Calculated properties

With ωB97X-D3(BJ), we obtain for gaseous W(CO)5(OH2)⁺ (doublet, cation of: aquapentacarbonyltungsten) a widest angle at tungsten between W–C and W–O bonds of 180 degrees.